Computed values

V2Mo2O11 (No. 15) by r²SCAN+U → atomic volume 16.8 Å^3/atom